formula  system  theory  remark  result
amorphous SiO2 with 4.1 OH per nm²  reaction O-H* + Si2Cl6 → O-Si(SiCl3)Cl2* + HCl, 1.45 nm² cell  HSE06-D3(BJ)//r2SCAN+rVV10  r2SCAN+rVV10 missed its lab check on barriers; one patch of a glass that a learned potential made; the saddle may be that of another motion; the slab has a lower form  ETS − EIS, with the adsorbed state as initial state (IS) 0.92 eV; apparent barrier (transition state vs. separated reactants) -0.05 eV
(001)-(2×1) surface of Si, clean away from the reaction site  reaction Cl* + H* → HCl(g) (recombinative desorption) at the two atoms of one dimer (Si-Cl and Si-H), 2.36 nm² slab cell  HSE06-D3(BJ)//r2SCAN+rVV10  r2SCAN+rVV10 missed its lab check on barriers; no saddle was found  reaction barrier 2.85 eV